crystal  case  theory  remark  ΔRA relative to the clean boundary [fΩ m²]  specific resistance (resistance × area) [fΩ m²]  average electron reflection coefficient [%]  Landauer conductance per unit cross-sectional area [×10¹⁵ S/m²]
boron at the symmetric [-111] tilt boundary Σ7 (321) of fcc iridium  interstitial, 1.21 solute atoms per nm²  r²SCAN + Landauer transport  this method missed its lab check on pure metals' clean boundaries; may not be converged  -0.052  0.703  58.5  0.8319
N at the Σ13 (510)[001] symmetric tilt grain boundary in bcc Mo  interstitial, 1.32 solute atoms per nm²  r²SCAN + Landauer transport  this method missed its lab check on pure metals' clean boundaries; may not be converged  0.066  0.654  44.7  0.6827